Computed values

Within rev-vdW-DF2, the dissociation step *Rh(CH2CHCH2)3 → *Rh(CH2CHCH2)2 + *CH2CHCH2 on the (211) facet of Rh (remark: this method missed its lab check; it probably has a faster way to split; DFT didn't follow the whole path) is found to have an activation barrier from the adsorbed reactant of 0.19 eV and an energy of the transition state relative to the gas-phase reactant of -4.11 eV.
CHCHCCH* dissociation to CHCHC* and CH* on the mixed Ni/Si termination of NiSi(010) (b < a < c setting) was studied in RPBE//rev-vdW-DF2 (remark: a much lower path may exist), where its activation barrier from the adsorbed reactant equals 1.90 eV.
the loss of one Cl atom from adsorbed MoO2Cl2 to the Mo(111) surface, leaving MoO2Cl* and Cl* was studied in optB88-vdW//rev-vdW-DF2 (remark: the same calculation in rev-vdW-DF2 missed its lab check; the barrier may be too low, as DFT didn't follow the whole path; it probably has a faster way to split), where its activation barrier from the adsorbed reactant equals 0.08 eV and its energy of the transition state relative to the gas-phase reactant equals -5.97 eV.
the surface reaction SiI2N(C(CH3)(NCH3))(CH3)(ads) → SiIN(C(CH3)(NCH3))(CH3)(ads) + I(ads) on RhSi(011) (MnP structure, Si termination, b < a < c) was studied in rev-vdW-DF2 (remark: this method missed its lab check; the saddle has no imaginary mode on a rigid slab), where its activation barrier from the adsorbed reactant equals 0.00 eV.
the dissociation of CH2CH* into CH2* and CH* on Mo/N-terminated β-Mo2N(001) was studied in RPBE//rev-vdW-DF2, where its activation barrier from the adsorbed reactant equals 0.63 eV.
H loss from cyclo[C(CHCH3)CHCH(O)CHCH]* to the surface, giving cyclo[C(CCH3)CHCH(O)CHCH]* + H*, on Ru(10-11) was studied in r²SCAN+rVV10//rev-vdW-DF2 (remark: the same calculation in rev-vdW-DF2 missed its lab check), where its activation barrier from the adsorbed reactant equals 0.43 eV.
the reaction Ti(CH3CH(CH3)O)2(NH)* → Ti(CH3CH(CH3)O)2* + NH* on N/Ti-terminated TiN(100) was studied in rev-vdW-DF2 (remark: this method missed its lab check), where its activation barrier from the adsorbed reactant equals 2.40 eV.
the reaction Ta(NH2)F2* → Ta(HF)(NH)F* on N-terminated ε-TaN(10-11) was studied in rev-vdW-DF2 (remark: this method missed its lab check), where its activation barrier from the adsorbed reactant equals 2.10 eV.